triclinic ordered InP0.75Sb0.25 in P1, Sb_P^{×} defect (site 1 of 3), 32-atom simulation cell / B1WC / computed widest gap in the density of states around EF: 0.594 eV / computed ε(lowest unoccupied) − ε(highest occupied): 0.594 eV
monoclinic ordered In0.8Al0.2P0.2As0.8 in Cm, Al_In^{×} defect (site 4 of 4), 30-atom simulation cell / HSE06@PBE / computed widest gap in the density of states around EF: 1.010 eV / computed ε(lowest unoccupied) − ε(highest occupied): 1.010 eV